Calculated properties

Formula, Space group, System, Functional, Remark, Result
Sn2S3, P21/m, -, r2SCAN + SOC, "The undoped crystal's own electrons and holes change the coefficient by 10 μV/K or more up to 10¹⁸ per cm³ at 600 K and up to 10¹⁹ at 900 K, and the second set's often at heavier doping and lower temperature too. Those values, of which some even have their sign reversed, hang on the gap, and on giving electrons and holes the same relaxation time. r2SCAN usually makes a gap too narrow. HSE06 gives these bands a gap of 0.95 eV", undoped Seebeck coefficient along the third-best conducting direction at 300 K -1018 μV K⁻¹; undoped Seebeck coefficient along the third-best conducting direction at 600 K -593 μV K⁻¹; undoped Seebeck coefficient along the third-best conducting direction at 900 K -391 μV K⁻¹
Pd3S8, R-3, -, DFT-r2SCAN, -, electrical resistivity at 300 K 42.0 micro-ohm cm
rocksalt rubidium chloride, -, hole-type charge carriers, r2SCAN + SOC, -, 600 K Seebeck coefficient when doped to 1e+18 carriers per cubic centimeter 864 μV K⁻¹; 600 K Seebeck coefficient when doped to 1e+19 carriers per cubic centimeter 665 μV K⁻¹; 600 K Seebeck coefficient when doped to 1e+20 carriers per cubic centimeter 468 μV K⁻¹; 600 K Seebeck coefficient when doped to 1e+21 carriers per cubic centimeter 275 μV K⁻¹
FFeO3Se, P2_1/c, -, r2SCAN+U and HSE06, -, largest ωLO among the polar modes 862 cm-1
Co4MnSe8, F-43m, -, DFT-r2SCAN, -, upper limit of the phonon spectrum 280 cm-1; average phonon frequency ⟨ω⟩ 179 cm-1; Debye temperature from the mean lattice vibrational frequency 343 K; maximum phonon gap width Δω_max 8 cm-1; ZPVE 33.3 meV per atom; heat capacity per unit mass at constant volume and 298 K 0.328 J g⁻¹ K⁻¹
AlLu3O6, Cmc2_1, -, DFT-r2SCAN, -, F_vib including zero-point energy at 50 K 67 meV per atom; F_vib including zero-point energy at 100 K 65 meV per atom; F_vib including zero-point energy at 200 K 55 meV per atom; F_vib including zero-point energy at 298 K 39 meV per atom; F_vib including zero-point energy at 600 K -49 meV per atom; F_vib including zero-point energy at 1000 K -221 meV per atom
sodium metathioborate, R-3c, -, DFT-r2SCAN, -, most intense Raman peak 322 cm-1; % of total integrated Raman intensity in the dominant peak 23; absolute Raman efficiency of the dominant peak 320 ×10⁻⁹ per cm per sr; Raman scattering efficiency integrated over the whole spectrum 1400 ×10⁻⁹ per cm per sr; ⟨ε∞⟩ 3.86
F6MgPd, R-3, -, DFT-r2SCAN, -, heat capacity per unit mass at constant volume and 298 K 0.649 J g⁻¹ K⁻¹
CdHgO2, C2/m, "O 1s core level, reference: IrO2, in space group 136", DFT-r2SCAN, -, core-electron binding energy (CEBE) measured from the VB top 528.46 eV; core-electron binding energy shift (ΔCEBE) -1.54 eV; initial-state contribution to the core-level shift -2.33 eV; relaxation contribution to the binding energy shift 0.79 eV
orthorhombic NaTaO3, Pnma, at 300 K, DFT-r2SCAN, -, median free path of the heat carriers 7.5 nm; median phonon group velocity (heat-carrying modes) 2.9 km s⁻¹; median phonon lifetime (heat-carrying modes) 2.4 ps
TiMnRuSb, F-43m, -, DFT-r2SCAN, -, electronic dielectric constant 26.6; ionic dielectric constant ε_ion 30.8; RI 5.16; birefringence 0.000; below-bandgap Fresnel reflectance 0.456; electronic part of the polarisability (αel) 12.4 Å³ per formula unit
calcite-type chromium orthoborate, -, absolute temperature 600 K, r2SCAN+U, -, 50% quantile of the κL-weighted phonon frequency distribution 148 cm-1; 90% quantile of the κL-weighted phonon frequency distribution 309 cm-1
In2AlAs3, I-4m2, -, r2SCAN+rVV10, -, "In c-axis RMS displacement at 298 K 0.106 angstrom; root mean square atomic displacement (In, ⊥ c, 298 K) 0.106 angstrom; Al c-axis RMS displacement at 298 K 0.099 angstrom; root mean square atomic displacement (Al, ⊥ c, 298 K) 0.098 angstrom; As c-axis RMS displacement at 298 K 0.096 angstrom; root mean square atomic displacement (As, ⊥ c, 298 K) 0.096 angstrom"
beta-dizirconium oxide phosphate, -, -, DFT-r2SCAN, without LO-TO splitting, highest-frequency Γ mode without LO–TO splitting 1287 cm-1
Mg2N3V, Cmc2_1, -, DFT-r2SCAN, -, mean Mg on-site force constant 160 N/m; mean V on-site force constant 587 N/m; mean N on-site force constant 276 N/m
Ge4TeSe3, Pmn21, holes, HSE06 + SOC, -, maximum S²σ/τ at 300 K 21 ×10¹⁰ W/(m K² s); maximum S²σ/τ at 600 K 63 ×10¹⁰ W/(m K² s); maximum S²σ/τ at 900 K 96 ×10¹⁰ W/(m K² s)
Ba2La2Mn4O11, Cmmm, -, r2SCAN+U, -, u_rms(Ba) along a at 298 K 0.079 angstrom; rms displacement of Ba along the b axis at 298 K 0.081 angstrom; Ba c-axis RMS displacement at 298 K 0.075 angstrom; u_rms(La) along a at 298 K 0.069 angstrom; rms displacement of La along the b axis at 298 K 0.067 angstrom; La c-axis RMS displacement at 298 K 0.064 angstrom
FLiN8Si4Sr4, P4nc, -, DFT-HSE06, -, electronic dielectric constant 4.05; RI 2.01; birefringence 0.016; below-bandgap Fresnel reflectance 0.113; electronic part of the polarisability (αel) 28.7 Å³ per formula unit
Ca2MgSb2, Cmc21, at 600 K, r2SCAN+rVV10, -, 50% quantile of the κL-weighted phonon frequency distribution 38 cm-1; 90% quantile of the κL-weighted phonon frequency distribution 97 cm-1
CuNd3S7Si, P6_3, -, DFT-r2SCAN, -, per-axis rms displacement of Nd atoms from equilibrium at 298 K 0.083 angstrom; per-axis rms displacement of Cu atoms from equilibrium at 298 K 0.105 angstrom; per-axis rms displacement of Si atoms from equilibrium at 298 K 0.080 angstrom; per-axis rms displacement of S atoms from equilibrium at 298 K 0.087 angstrom
O8Sn3Sr2, C2/m, absolute temperature 300 K, DFT-r2SCAN, -, third- to second-order force ratio F3/F2 in percent at classical thermal displacements 15; 100 × τ_4ph⁻¹/τ_total⁻¹ for heat-carrying modes 3; percentage of lattice thermal conductivity from wave-like tunnelling 3
InSb2Se3, P-3m1, -, r2SCAN+rVV10, -, distance between the nearest indium and selenium atoms 2.67 angstrom; distance between the nearest antimony and selenium atoms 2.79 angstrom; Sb–Sb nearest-neighbor distance 2.85 angstrom
Ge2InPr2, P4/mbm, -, DFT-r2SCAN, -, TCR at 300 K 0.35 % per K; electrical resistivity at 77 K 10 micro-ohm cm; electrical resistivity ρ at 300 K of a 8 nm wire oriented along the most favourable of the three axes 47 micro-ohm cm; current-weighted carrier mean free path ℓ (300 K) 4.6 nm; Drude momentum relaxation time at 300 K 8.0 fs; electronic thermal conductivity LσT at 300 K (Wiedemann–Franz) 14 W/(m K)
Ba3ScTe5, P6_3/mcm, hole-type charge carriers, r2SCAN + SOC, "The undoped crystal's own electrons and holes change the coefficient by 10 μV/K or more up to 10²⁰ per cm³ at 300 K, up to 10²¹ at 600 K and up to 10²¹ at 900 K, and the second set's often at heavier doping and lower temperature too. Those values, of which some even have their sign reversed, hang on the overlap, and on giving electrons and holes the same relaxation time. r2SCAN can close a real gap. HSE06 gives these bands no gap", 900 K Seebeck coefficient when doped to 1e+18 carriers per cubic centimeter 3 μV K⁻¹; 900 K Seebeck coefficient when doped to 1e+19 carriers per cubic centimeter 3 μV K⁻¹; 900 K Seebeck coefficient when doped to 1e+20 carriers per cubic centimeter 2 μV K⁻¹; 900 K Seebeck coefficient when doped to 1e+21 carriers per cubic centimeter -2 μV K⁻¹